DFT results

clean Cu(111) vs. amorphous HfO2 with 6.7 OH/nm², initial uptake of (cyclopentadienyl)tris(dimethylamido)hafnium after the inhibitor HCOOH (100 Pa; a layer with a one-molecule gap in each cell wherever it stays), under 10 Pa of precursor / transition-state theory on rev-vdW-DF2//r2SCAN+rVV10 (no better than guessing on published processes) (remark: this method missed its lab check on sticking probabilities; first steps on ideal surfaces, not a film's selectivity; one patch of a glass that a learned potential made; the limits are for a further step that takes 1 s or no time; this approach missed its lab check on selectivity; uptake on HfO2 is rough) / lower limit of the common logarithm of the Cu(111)-to-HfO2 uptake-rate ratio at 350 °C: 6.6 / upper estimate of log10 of the uptake rate on Cu(111) relative to HfO2 at 350 °C: 12.9